## chromium(III) arsenate (CrAsO₄) (#65)
r2SCAN+U results
electron DOS effective mass: 0.67 m_e
conduction band effective density of states Nc at 300 K: 1.4e+19 cm⁻³
energy difference from the first conduction band to the next with the same spin: 1.45 eV
valence-band hole effective mass: 2.5 m_e
DOS effective mass m*_DOS (holes): 2.3 m_e
effective valence band density of states (300 K): 8.8e+19 cm⁻³